Simulation summary

With r2SCAN on r2SCAN+rVV10 geometries, we obtain for a C atom (bonded to 2 H, C and Al, and to Ru of the surface; one of 2 alike) of intact adsorbed AlEt3 on pristine ruthenium (0001) substrate (at a coverage of 0.99/nm²) (remark: partly dissociated, with a bond stretched by over 18%) a ground-state partial charge on C from Bader analysis of -0.36 e, a net Bader charge of the core-ionized carbon atom, core-hole charge included of -1.17 e, a gain in QTAIM electron population of the adsorbate due to the core hole (exaggerates the charge transfer) of 0.68 and an initial-state C 1s CLS range over like atoms (max − min) of 0.12 eV.

With r2SCAN on r2SCAN+rVV10 geometries, we obtain for a C atom (in C6H8Ru; bonded to 2 H and 2 C; one of 2 alike) of reacted (benzene)(1,3-cyclohexadiene)ruthenium (split into C6H8Ru (on Mo and O) and C6H6 (with no bond to the surface)) on O(2×1)/Mo(110) with threefold-hollow adsorption at θ_O = 0.5 (at a coverage of 0.89/nm²) (remark: other products may be lower) a ground-state partial charge on C from Bader analysis of 0.01 e, a net Bader charge of the core-ionized carbon atom, core-hole charge included of -1.08 e, a gain in QTAIM electron population of the adsorbate due to the core hole (exaggerates the charge transfer) of 0.73 and an initial-state C 1s CLS range over like atoms (max − min) of 0.07 eV.

Calculations on a C atom (in C2H5Al; bonded to 3 H and C) of the adsorbed product of the step O-H* + O-AlEt2* → (O)2AlEt* + C2H6 (earlier: AlEt3 monomer binds at O-H and loses Et as C2H6) on am-SiO2 with a surface OH concentration of 4.1 per nm² (at a coverage of 0.69/nm²) with r2SCAN on r2SCAN+rVV10 geometries (remark: one small patch, and a learned potential made the glass; the surface is metastable, as it has a lower form; the product may have lower forms) yield a ground-state partial charge on C from Bader analysis of 0.05 e, a net Bader charge of the core-ionized carbon atom, core-hole charge included of -1.09 e and a gain in QTAIM electron population of the adsorbate due to the core hole (exaggerates the charge transfer) of 0.07.

Calculations on a C atom (bonded to O, and to Ir of the surface) of intact adsorbed Mo(CO)6 on Ir(111), with a quarter layer of O in fcc hollows (2×2) (coverage 0.98 per nm²) with r2SCAN on r2SCAN+rVV10 geometries (remark: partly dissociated, with a bond stretched by over 18%; at best metastable, as a reacted form is lower; a bond of the surface opens) yield a ground-state partial charge on C from Bader analysis of 0.95 e, a net Bader charge of the core-ionized carbon atom, core-hole charge included of 0.21 e and a gain in QTAIM electron population of the adsorbate due to the core hole (exaggerates the charge transfer) of 1.19.

Calculations on a Si vacancy defect in 4H-carborundum (space group P6_3mc, hexagonal) (4H polytype, charge -4, on the Si site with 4 C at 1.88 to 1.89 Å, atom: C with 3 Si at 1.77 Å, 2.1 Å from the defect) with r²SCAN yield a ground-state q_Bader(C) of -2.65 e and a change in C Bader charge relative to the perfect crystal of 0.08 e.

Calculations on a C atom (bonded to 3 H and C; C-C 1.47 Å) of intact adsorbed acetylacetone (enol) on bare (0001) surface of α-Al2O3 (at a coverage of 0.73/nm²) with r2SCAN on r2SCAN+rVV10 geometries (remark: at best metastable, as a reacted form is lower) yield a ground-state partial charge on C from Bader analysis of 0.03 e, a net Bader charge of the core-ionized carbon atom, core-hole charge included of -1.14 e and a gain in QTAIM electron population of the adsorbate due to the core hole (exaggerates the charge transfer) of 0.12.

Calculations on a C atom (in C4H10O3P; bonded to 3 H and C) of reacted BuPO3H2 (split into C4H10O3P (on Hf) and H (on O)) on hydroxylated m-HfO2(-111) with terminal and bridging OH coverages of 2.3 and 2.3 nm⁻² (at a coverage of 0.76/nm²) with r2SCAN on r2SCAN+rVV10 geometries (remark: other products may be lower) yield a ground-state partial charge on C from Bader analysis of 0.05 e, a net Bader charge of the core-ionized carbon atom, core-hole charge included of -1.08 e and a gain in QTAIM electron population of the adsorbate due to the core hole (exaggerates the charge transfer) of 0.06.

With r2SCAN on r2SCAN+rVV10 geometries, we obtain for a C atom (in C7H9Ru; bonded to 2 H and 2 C) of the adsorbed product of the step N-H* + Ru(EtCp)2 → N-Ru(EtCp)* + EtCpH on β-Si3N4(0001) with 6.0 NH2 and 6.0 NH per nm² (coverage 0.67 per nm²) (remark: the product may have lower forms) a ground-state partial charge on C from Bader analysis of 0.10 e, a net Bader charge of the core-ionized carbon atom, core-hole charge included of -1.09 e and a gain in QTAIM electron population of the adsorbate due to the core hole (exaggerates the charge transfer) of 0.16.

Calculations on a C atom (in C3H8N; bonded to 3 H and N) of the adsorbed product of the step Hf(NEtMe)4 → Hf(NEtMe)3* + NEtMe* on clean TiN(100) (at a coverage of 0.86/nm²) with r2SCAN on r2SCAN+rVV10 geometries (remark: the product may have lower forms; the hole is probably overscreened in this small cell) yield a net Bader charge of the core-ionized carbon atom, core-hole charge included of -0.79 e and a gain in QTAIM electron population of the adsorbate due to the core hole (exaggerates the charge transfer) of 0.58.

Calculations on a C atom (bonded to 3 H and C; C-C 1.54 Å) of intact adsorbed AlEt3 on Si-terminated bare CoSi2(111) surface (outermost trilayer Si-Co-Si) (at a coverage of 0.91/nm²) with r2SCAN on r2SCAN+rVV10 geometries (remark: at best metastable, as a reacted form is lower) yield a ground-state partial charge on C from Bader analysis of -0.06 e, a net Bader charge of the core-ionized carbon atom, core-hole charge included of -1.12 e and a gain in QTAIM electron population of the adsorbate due to the core hole (exaggerates the charge transfer) of 0.46.

Calculations on a C atom (bonded to H, N and C; one of 2 alike) of intact adsorbed pyridine on clean AlN(10-10) (at a coverage of 1.08/nm²) with r2SCAN on r2SCAN+rVV10 geometries (remark: less sure, as electrons probably drifted into a level that the hole pulls down) yield a net Bader charge of the core-ionized carbon atom, core-hole charge included of -0.72 e and a gain in QTAIM electron population of the adsorbate due to the core hole (exaggerates the charge transfer) of 0.24.